Calculations on PbBa3Br8 (I4/mmm) with r2SCAN with spin–orbit coupling yield a valence spin splitting of 0.00 meV, a valence spin splitting coefficient α of 0.00 eV Å, a conduction spin splitting of 0.00 meV and a conduction spin splitting coefficient α of 0.00 eV Å.

Calculations on MoWS4 (P-6m2) with r2SCAN with spin–orbit coupling yield a valence spin splitting of 0.00 meV and a conduction spin splitting of 2 meV.

Calculations on NaTlCeF6 (P-31c) with r2SCAN with spin–orbit coupling yield a valence spin splitting of 0.00 meV, a valence spin splitting coefficient α of 0.00 eV Å, a conduction spin splitting of 0.00 meV and a conduction spin splitting coefficient α of 0.00 eV Å.

Calculations on WNa6P4 (P63mc) with r2SCAN with spin–orbit coupling yield a valence spin splitting of 0.00 meV and a conduction spin splitting of 0.00 meV.